PET-OMat-S (machine-learned potential) gives LuIrF6 (R-3, rhombohedral) a bulk modulus B0 of 19 GPa.

rVV10 predicts that FeTaTe3 (P21/m, monoclinic) has a formation energy of -0.17 eV atom⁻¹.

SevenNet-l3i5 (machine-learned potential) predicts that Mg2IrPtCu4 (I4/mmm) has a bulk modulus B0 of 136 GPa.

HSE predicts that γ-MoC (P-6m2) (-2% biaxial strain in the (0001) plane) has a DOS within ~0.2 eV of EF of 0.148 states/eV per atom, a ΔE vs. the undeformed cell of 23.66 meV per atom and a half-trace of the in-plane stress tensor (compression negative) of -19.42 GPa.